{"compound": "diffusion of the pair of substitutional Al and a vacancy on Ta sites along the Σ7 (21-30) twin boundary in WC-type TaN", "method": "DFT-PBEsol", "remark": "not checked against measurements; not relaxed in its magnetic state", "lowest activation energy for migration along the boundary minus that in the bulk [eV]": 0.11, "migration barrier in the easiest direction minus the bulk's, plus the segregation energy [eV]": -0.89}